Formula	Space group	System	Functional	Density of states within about 0.4 eV of the Fermi level [states/eV per atom]
Nb4CN3	C2/m	P-3m1 order	r²SCAN	0.289